Computed values

| crystal | symmetry | system | theory | remark | result |
|---|---|---|---|---|---|
| Zn3CdGe4As6Sb2 | P1 | - | HSE | - | calculated VBM–CBM gap 0.65 eV |
| Sc2MgSiO6 | P-6m2, No. 187 | - | M06-HF | - | calculated Eg (direct) 9.939 eV |
| Au2BrI | - | two-dimensional crystal | GGA-PBEsol | doubtful | IP 5.76 eV |
| NbB4 | Immm | - | GGA-PBEsol | without LO-TO splitting | ω_max(Γ) 822 cm-1 |
| PbS2 | Fm-3m, No. 225 | - | WC | - | DOS within ~0.2 eV of EF 1.530 states/eV per atom; Fermi-surface average of vF 3.207 10⁵ m/s |
| CoFe3Nb2 | P63/mmc, No. 194 | - | GAM | doubtful | enthalpy of formation -0.02 eV atom⁻¹ |
| Ag7Al | Fmmm | - | r2SCAN+SOC | - | calculated VBM–CBM gap 0.00 eV |
| C18H4Cl4N4S4 | P-1, No. 2 | - | r2SCAN+D4+SOC | - | calculated VBM–CBM gap 1.29 eV |
| GaAlMg4O7 | P63/mmc, No. 194 | - | r²SCAN | - | effective mass of electrons 0.41 m_e |
| Ag2AuTe2 | C2/m, No. 12 | (010)-plane biaxial strain: -1.2% | GGA-PBEsol | - | average volume per atom 22.9 A^3/atom |
| Sn2PbTe3 | P-3m1, No. 164 | - | PET-OMat-S (machine-learned potential) | - | lowest optical-branch frequency at the BZ center (negative for an imaginary mode) -26.79 cm-1 |
| IrFeNd2O6 | P4/mmm, No. 123 | - | GGA-PBEsol | - | enthalpy of formation -2.03 eV atom⁻¹ |
| AlCr2LaO6 | R3, No. 146 | - | GGA-PBEsol | not the ground state | average volume per atom 10.6 A^3/atom |
| KUCuS3 | Cmcm | - | HSE | - | maximum atom-resolved spin moment 1.872 μB |
| MgGeP2 | I-42d | at 3 GPa | DFT-LDA | - | average volume per atom 20.7 A^3/atom |
| SnAlAgO4 | I-4, No. 82 | - | MACE-MPA-0 (machine-learned potential) | - | single-crystal elastic constant C44 18.46 GPa; isotropic Poisson ratio (VRH) 0.335; longitudinal sound velocity vl (polycrystalline) 3.793 km s⁻¹; aggregate shear-wave velocity VS 1.891 km s⁻¹; ΘD (elastic) 247.0 K |
| Bi2GeN | P63/mmc, No. 194 | in the Sc2GeN lattice | r²SCAN | - | DOS within ~0.2 eV of EF 0.389 states/eV per atom |
| SrMg2P2 | I4/mmm | - | MACE-MPA-0 (machine-learned potential) | - | single-crystal elastic constant C11 112.7 GPa; single-crystal elastic constant C12 8.60 GPa; single-crystal elastic constant C13 21.79 GPa; single-crystal elastic constant C33 74.21 GPa; single-crystal elastic constant C44 -4.92 GPa |
| SbB3N4 | Cm | on the lattice of AlB3N4 | GFN1-xTB (tight binding) | doubtful: it relaxed to a cell whose proportions differ from the given one's by over 8% | bulk modulus B 127 GPa |
| CsLaIn2Cl6 | R3 | - | MACE-MPA-0 (machine-learned potential) | - | average volume per atom 39.9 A^3/atom |
| Bi2Rb6SC4O16 | Fd-3, No. 203 | - | r²SCAN | - | average volume per atom 17.8 A^3/atom |
| SnZrLi8O8 | Amm2, No. 38 | - | LDA+U | - | effective mass of electrons 0.71 m_e |
| C7BrF4N | Pna21, No. 33 | under 1 GPa pressure | revM11 | - | calculated VBM–CBM gap 9.31 eV |
| IrNi3Cu2 | P-3m1 | - | GGA-PBEsol | - | aggregate shear-wave velocity VS 2.790 km s⁻¹; ΘD (elastic) 413.8 K |
| IrBa3O6 | C2/m, No. 12 | (010)-plane biaxial strain: -2.4% | mBEEF | - | maximum atom-resolved spin moment 1.578 μB |
| In2PAs | P3m1, No. 156 | - | HSE | - | DOS within ~0.4 eV of EF 0.263 states/eV per atom |
| FeCu7 | I4/mmm, No. 139 | - | GGA-PBEsol | - | enthalpy of formation 0.11 eV atom⁻¹ |
| AlGa3N4 | P3m1, No. 156 | uniaxially strained by +0.8% along [0001] | GLLB-SC | - | effective mass of electrons 0.22 m_e |
| CdMgZn3O5 | P1 | +1.2% uniaxial strain along [010] | PET-OMAD-S (machine-learned potential) | - | average volume per atom 12.6 A^3/atom |
| TiPbSe3 | Amm2, No. 38 | - | r²SCAN | - | calculated Eg (direct) 0.844 eV |
| Mg2AuInS4 | Pmm2 | - | PET-OMAD-S (machine-learned potential) | - | average volume per atom 23.2 A^3/atom |
| Sn2VSe6 | C2/m, No. 12 | uniaxially strained by +3% along [010] | N12-SX | - | calculated VBM–CBM gap 0.00 eV |